Formula, Symmetry, Method, Result
AgTaF6, P42/mcm, r²SCAN + spin-orbit coupling, spin splitting of the valence band 0.00 meV; α (VB spin splitting) 0.00 eV Å; spin-splitting energy ΔE (CB) 0.00 meV; spin-splitting coefficient αCB 0.00 eV Å
Cl7KNa2Sn2, "Imm2, orthorhombic", r²SCAN + spin-orbit coupling, spin splitting of the valence band 11 meV; α (VB spin splitting) 0.44 eV Å; spin-splitting energy ΔE (CB) 130 meV; spin-splitting coefficient αCB 1.6 eV Å
Br3GaIn2, "Immm, orthorhombic", r²SCAN + spin-orbit coupling, spin splitting of the valence band 0.00 meV; α (VB spin splitting) 0.00 eV Å; spin-splitting energy ΔE (CB) 0.00 meV; spin-splitting coefficient αCB 0.00 eV Å
C10H10BrF6N2P, "P2_1/c, monoclinic", r²SCAN + spin-orbit coupling, spin splitting of the valence band 0.00 meV; α (VB spin splitting) 0.00 eV Å; spin-splitting energy ΔE (CB) 0.00 meV; spin-splitting coefficient αCB 0.00 eV Å
ZnO, I4cm, r²SCAN + spin-orbit coupling, spin splitting of the valence band 0.00 meV; α (VB spin splitting) 0.06 eV Å; spin-splitting energy ΔE (CB) 0.00 meV
C8H7N3, "P2_1/c, monoclinic", r²SCAN + spin-orbit coupling, spin splitting of the valence band 0.00 meV; α (VB spin splitting) 0.00 eV Å; spin-splitting energy ΔE (CB) 0.00 meV; spin-splitting coefficient αCB 0.00 eV Å
O6SbSrV, "P-31c, trigonal", r²SCAN + spin-orbit coupling, spin splitting of the valence band 0.00 meV; α (VB spin splitting) 0.00 eV Å; spin-splitting energy ΔE (CB) 0.00 meV; spin-splitting coefficient αCB 0.00 eV Å
C-type aluminium metaphosphate, "Cc, monoclinic", r²SCAN + spin-orbit coupling, spin splitting of the valence band 2 meV; spin-splitting energy ΔE (CB) 0.00 meV
AgCu2HO10S2, "C2/m, monoclinic", r²SCAN + spin-orbit coupling, spin splitting of the valence band 0.00 meV; α (VB spin splitting) 0.00 eV Å; spin-splitting energy ΔE (CB) 0.00 meV; spin-splitting coefficient αCB 0.00 eV Å
AlClS, "Pca2_1, orthorhombic", r²SCAN + spin-orbit coupling, spin splitting of the valence band 45 meV; spin-splitting energy ΔE (CB) 0.00 meV
Cl8CsH2Pa, "P-1, triclinic", r²SCAN + spin-orbit coupling, spin splitting of the valence band 0.00 meV; α (VB spin splitting) 0.00 eV Å; spin-splitting energy ΔE (CB) 0.00 meV; spin-splitting coefficient αCB 0.00 eV Å
C13H14BrNO2S2, "P-1, triclinic", r²SCAN + spin-orbit coupling, spin splitting of the valence band 0.00 meV; α (VB spin splitting) 0.00 eV Å; spin-splitting energy ΔE (CB) 0.00 meV; spin-splitting coefficient αCB 0.00 eV Å